Calculated properties

formula & symmetry & case & method & result \\
\hline
cubic InAs & #216 & under a constant hydrostatic pressure of 4 GPa, in tension along [111], other stresses relaxed, stress and strain counted from the hydrostatic state & RPBE & true stress at 15% elongation 11.1 GPa; true stress at 17.5% elongation 11.9 GPa; true stress at 20% elongation 12.1 GPa; true stress at 22.5% elongation 11.8 GPa \\
the reaction CH3NH2* → CH3NH* + H* on Al/Cu-terminated θ-CuAl2(101) & - & - & harmonic transition-state theory on RPBE//rev-vdW-DF2 & decadic logarithm of the forward rate coefficient in s⁻¹ at 200 °C 3.1; decadic logarithm of the forward rate coefficient in s⁻¹ at 300 °C 4.8; decadic logarithm of the forward rate coefficient in s⁻¹ at 400 °C 6.0; base-10 logarithm of the per-site reverse rate constant in s⁻¹ at 300 °C and unit coverages 2.9; log₁₀ of the surface reaction probability per collision from the gas phase at 300 °C -7.3 \\